{"formula": "Cs2MgTe4Zn2", "sg": "Ibam", "xc": "r²SCAN", "ΔH_f [eV/atom]": -0.99}
{"formula": "V2MoTc", "sg": "Fm-3m", "case": "spin-orbit: if heavy", "xc": "r²SCAN", "r2SCAN resistivity of a square wire of width 8 nm at 300 K, including any spin-orbit correction [uOhm cm]": 15.2}
{"formula": "BiCsGeMg3", "sg": "P4/nmm", "case": "temperature: 300", "xc": "r²SCAN", "c-axis lattice thermal conductivity at 300 K from the Boltzmann transport equation with r2SCAN [W/m·K]": 0.72}
{"formula": "BaHf2PbS4Se2", "sg": "Pmn2_1", "xc": "HSEsol", "remark": "without LO-TO splitting", "highest optical phonon frequency at Γ [cm-1]": 402}
{"formula": "MoO6Pb3 (001) surface", "sg": "P-1", "xc": "r²SCAN", "ionisation energy [eV]": 6.94}
{"formula": "Ba2CoO5Y", "sg": "P2_1/c", "xc": "Meep, on r2SCAN+U with the gap of HSE06", "wire grid polarizer contrast ratio at 365 nm [dB]": 0.3, "transmission of the wire grid at 365 nm [%]": 96}
{"formula": "Li4CaGe4", "sg": "Cmmm", "case": "no spin", "xc": "r²SCAN", "mass per unit volume [g/cc]": 3.45, "atomization energy per atom [eV/atom]": 2.91, "Fermi-level density of states [per eV per atom]": 0.299}
{"formula": "hexagonal perovskite barium nickelate (10-10) surface", "case": "no spin", "xc": "r2SCAN+U", "surface energy [J/m^2]": 0.69}
{"formula": "BiHf2KPt2Sb2", "sg": "P3m1", "case": "temperature: 300", "xc": "r²SCAN", "lattice thermal conductivity along the most conductive direction at 300 K (BTE, r2SCAN) [W/m·K]": 3.33, "isotropic average of the lattice thermal conductivity tensor at 300 K without isotopic disorder (phonon Boltzmann equation, r2SCAN meta-GGA) [W/m·K]": 2.43, "Γ_4ph/Γ_total of heat-carrying phonons at 300 K (r2SCAN, BTE) [%]": 4.0, "phonon mean free path at 50% cumulative lattice thermal conductivity at 300 K (BTE, r2SCAN) [nm]": 22.8, "lattice thermal conductivity along the a axis at 300 K from the Boltzmann transport equation with r2SCAN [W/m·K]": 3.33, "phonon thermal conductivity along b at 300 K from r²SCAN Boltzmann transport calculations [W/m·K]": 3.33}
{"formula": "GeSSe", "sg": "I2_12_12_1", "xc": "HSE", "calculated energy gap [eV]": 2.72}
{"formula": "HfB", "sg": "I41/amd", "case": "(001) surface", "xc": "r²SCAN", "workfunction [eV]": 3.45}
{"formula": "barium metaniobate", "sg": "Pbcn", "case": "temperature: 300, mass of: Ba, mass: 207.2", "xc": "Boltzmann equation in the hybrid HSE06, with Ba's mass set to 207.2", "average lattice thermal conductivity at 300 K from the Boltzmann transport equation (HSE06, mass of one element changed) [W/m·K]": 1.90, "largest eigenvalue of the κ_l tensor at 300 K (Peierls–Boltzmann equation, HSE06, mass of one species rescaled) [W/m·K]": 2.68, "phonon thermal conductivity κ_ph in the lowest-κ direction at 300 K, from the Boltzmann equation with the HSE06 hybrid functional and a modified mass for one element [W/m·K]": 1.27, "lattice thermal conductivity anisotropy ratio κ_max/κ_min at 300 K (BTE, HSE06, one element's mass changed)": 2.11, "average κ_L without isotope scattering at 300 K (HSE06 BTE, one element's mass modified) [W/m·K]": 1.92, "phonon ⟨Γ/ω⟩ at 300 K (HSE06, BTE, modified mass for one element) [%]": 3.14}
{"formula": "As4S4", "sg": "I-42m", "case": "temperature: 600, bands: hse06, doping: 21", "xc": "Boltzmann transport at a constant relaxation time (r2SCAN's bands fitted to HSE06's, with spin-orbit coupling)", "thermopower at 600 K for electron doping of 10²¹ cm⁻³ within the constant scattering time approximation [μV/K]": -103, "conductivity effective mass m*_c at 600 K for an electron concentration of 10²¹ cm⁻³ [m_e]": 1.52, "N_v*K* (n-type, n = 10²¹ cm⁻³, T = 600 K)": 1.4, "doping-optimized n-type power factor at 600 K for a 10 fs scattering time [μW/(cm K²)]": 19.7, "(S²σ)_max for electron doping along the highest-PF axis (CRTA, τ = 10 fs, T = 600 K) [μW/(cm K²)]": 43.6, "n-type PF_best/PF_worst at 600 K and the optimal doping for the best axis": 4.1}
{"formula": "BaAg2S2", "sg": "Pnma", "case": "(012) surface", "xc": "r2SCAN+rVV10", "surface energy [J/m^2]": 0.72}
{"formula": "Pt2Ta", "sg": "Cmcm", "xc": "r²SCAN", "magnetization M [Bohr magnetons per atom]": 0.00}
{"formula": "Al3N5ZnZr", "sg": "R3m", "xc": "r²SCAN", "ΔH_f [eV/atom]": -1.40}
{"formula": "silicon disulfide", "sg": "P4_2/nmc", "case": "bands: hse06, direction: fastest, kelvin: 300, field: 20, length: 50", "xc": "ensemble Monte Carlo (on r2SCAN's valleys corrected by HSE06)", "transient electron drift velocity averaged over the initial 50 nm at 20 kV/cm [10⁷ cm/s]": 0.44, "electron mobility parallel to the electric field (Monte Carlo) [cm²/(V s)]": 280}
{"formula": "Be4Cu", "sg": "R-3m", "xc": "r²SCAN", "ΔH_f [eV/atom]": -0.05}
{"formula": "Bi3F9O6Y4", "sg": "Pc", "case": "no spin", "xc": "r²SCAN", "average volume per atom [A^3/atom]": 13.9}
{"formula": "As5Cd2Ga4InS5Zn3", "sg": "Pmm2", "xc": "r²SCAN", "average volume per atom [A^3/atom]": 22.8}
{"formula": "Pb2Sb2O7", "sg": "Ima2", "xc": "HSE", "calculated energy gap [eV]": 3.19}
{"formula": "molybdic oxide", "sg": "P-62m", "xc": "r2SCAN+rVV10", "mass per unit volume [g/cc]": 3.94, "E_compound − E_competing phases [meV per atom]": 41, "atomization energy per atom [eV/atom]": 5.69, "experimental value": "MoO3 (rhombic, Pnma): density 4.7 g/cm³, cohesive energy 5.5367 eV per atom (0 K)"}
{"formula": "molybdenum dioxydichloride", "sg": "Cmc2_1", "xc": "r²SCAN", "rigidity modulus [GPa]": 9, "Young's modulus (Y) [GPa]": 20}
{"formula": "Cs4O4Sn", "sg": "P-43n", "xc": "r²SCAN", "rigidity modulus [GPa]": 10, "Young's modulus (Y) [GPa]": 27}
{"formula": "Ba4Ga2H2Li2P4S2Sr", "sg": "P2_1/c", "xc": "r²SCAN", "ΔH_f [eV/atom]": -1.22}
{"formula": "copper(I) borate", "sg": "R-3c", "xc": "r2SCAN+U", "calculated energy gap [eV]": 1.47}
{"formula": "Fe3Ga4Sc2", "sg": "Fmmm", "xc": "r²SCAN", "ΔH_f [eV/atom]": -0.37}
{"formula": "GePd5Sb (101) surface", "sg": "P4/mmm", "xc": "r2SCAN+rVV10", "workfunction [eV]": 4.57}
{"formula": "Cs2SiSnTe4", "sg": "P2_1/c", "xc": "r2SCAN+rVV10", "ΔH_f [eV/atom]": -0.72}
{"formula": "pyrochlore lutetium pyrogermanate", "sg": "Fd-3m", "case": "temperature: 300", "xc": "r²SCAN", "lattice thermal conductivity along the most conductive direction at 300 K (BTE, r2SCAN) [W/m·K]": 4.02, "isotropic average of the lattice thermal conductivity tensor at 300 K without isotopic disorder (phonon Boltzmann equation, r2SCAN meta-GGA) [W/m·K]": 4.06, "Γ_4ph/Γ_total of heat-carrying phonons at 300 K (r2SCAN, BTE) [%]": 16.1, "phonon mean free path at 50% cumulative lattice thermal conductivity at 300 K (BTE, r2SCAN) [nm]": 25.8, "lattice thermal conductivity along the a axis at 300 K from the Boltzmann transport equation with r2SCAN [W/m·K]": 4.02, "phonon thermal conductivity along b at 300 K from r²SCAN Boltzmann transport calculations [W/m·K]": 4.02}
{"formula": "AsBr2Y2", "sg": "R-3m", "xc": "DFT-LDA", "bulk modulus B_0 [GPa]": 34}
{"formula": "Ge2O5Sr", "sg": "P-1", "case": "start: r²SCAN, carriers: electrons", "xc": "G0W0@r2SCAN, with spin-orbit coupling where it matters, at 300 K", "m*_DOS (electrons, G0W0) [m_e]": 0.34}